DFT results

DFT (PBEsol) predicts that La5YP2S4 in P1 has an E_form of -2.05 eV atom⁻¹. PET-OMat-S (machine-learned potential) gives SrNi2Mg3 in P6/mmm, hexagonal a volume of 20.7 A^3/atom. hybrid DFT (HSE06) predicts that neutral antisite Sb on the Ge sublattice (Sb_Ge) in Zr5Ge2Sb in Fmmm, orthorhombic (32 atoms per supercell) has a density of states within about 0.4 eV of the Fermi energy of 0.636 states/eV per atom. hybrid DFT (HSE06) predicts that the (0001) surface of Pt3In in P63/mmc (4.6 Å film) has a density of states within about 0.2 eV of the Fermi energy of 0.785 states/eV per atom. DFT (r2SCAN) predicts that Sc3CuZn3Si2 in P-62m has a reflectance (589 nm) of 53.15 %, an index of refraction at 589 nm of 4.176, an extinction coefficient k at 589 nm of 2.977, an index of refraction at 193 nm of 1.406 and an extinction coefficient k at 193 nm of 2.430. DFT (r2SCAN) predicts that a (100) slab of LaRuNiAs2 in P4/nmm, tetragonal (d_slab = 4.2 Å) has a surface formation energy of 1.19 J/m². r2SCAN+SOC gives a (100) slab of KAgInCl6 in C2, monoclinic (d_slab = 13.8 Å) an ionization potential (IP) of 6.74 eV. HSEsol gives Na3HClF in C2/m, monoclinic (remark: doubtful: the cell and its end members may not have kept one structure) an energy of mixing ΔE_mix (reference states: Na3HF2 and Na3HCl2, both in space group P-3m1) of 55.91 meV per atom. BEEF-vdW gives Sc15WSi32 in P1 a density of states within about 0.4 eV of the Fermi energy of 0.369 states/eV per atom. DFT (PBEsol) gives LiSc2BiO6 in R3, rhombohedral a static εr of 17.3. DFT (PBEsol) gives the (100) surface of Mg5S4Se in I4/mmm (3.7 Å film) a surface formation energy of 0.71 J/m². mBEEF gives a (101) slab of Sc2HfP2 in P4/mbm, tetragonal (d_slab = 12.7 Å) (remark: doubtful: it includes the strain energy of another functional's geometry) a surface formation energy of 1.77 J/m². rVV10 predicts that a sheet of dehydroxylated pyrophyllite (Al2Si4O11) in P-1 (1 layer) has a cleavage energy Ecl of 0.26 J/m². MACE-MPA-0 (machine-learned potential) gives a (100) slab of In2Ga3P4As in Imm2, orthorhombic (d_slab = 6.0 Å) a surface formation energy of 0.62 J/m². hybrid DFT (HSE06) gives the (110) surface of Hf2ZrO in Pnna (9.4 Å film) a WF of 3.32 eV. HSEsol gives Ba7SrGe4As8 in P1, triclinic a strong-absorption edge at α = 10 × 10⁴ cm⁻¹ of 1.655 eV, a reflectance (589 nm) of 35.56 %, an index of refraction at 589 nm of 3.693, an extinction coefficient k at 589 nm of 0.948, an index of refraction at 193 nm of 1.514 and an extinction coefficient k at 193 nm of 1.982. DFT (r2SCAN) predicts that monoclinic TbHO2 has a computed bandgap energy of 1.21 eV. DFT (PBEsol) gives Ba3YHf2O9 in P-3m1 a density of states within about 0.4 eV of the Fermi energy of 0.700 states/eV per atom, an arithmetic mean of the Voigt and Reuss shear moduli of 76.95 GPa, a Hill Young's modulus EH of 195.0 GPa, a stiffness matrix element C11 of 237.7 GPa, a stiffness matrix element C12 of 82.96 GPa and a stiffness matrix element C13 of 98.52 GPa. DFT (r2SCAN) gives BaSiGe in Amm2 a density of states within about 0.4 eV of the Fermi energy of 0.464 states/eV per atom and an energy of mixing ΔE_mix (reference states: BaSi2 and BaGe2, both in space group P6/mmm) of 24.13 meV per atom. AM05 predicts that Mo3PdSe8 in R-3, rhombohedral has a magnetic moment per atom of 0.31 μB per atom. OFR2 predicts that famatinite-type Cu3AsSe4 has a density of states within about 0.4 eV of the Fermi energy of 0.388 states/eV per atom. HSEsol predicts that a (11-20) slab of YZrB4 in P6/mmm, hexagonal (d_slab = 6.4 Å) (remark: doubtful: it includes the strain energy of another functional's geometry) has a surface formation energy of 3.28 J/m². DFT (PBEsol) gives Mg substituting for Sb in Cu3SbSe4 in I-42m (1 in 4) a ΔE_sub of -1.55 eV. DFT (r2SCAN) gives a neutral vacant Ca site (Va_Ca) in CaZr3N4 in P63/mmc, hexagonal (48 atoms per supercell) a density of states within about 0.4 eV of the Fermi energy of 0.213 states/eV per atom.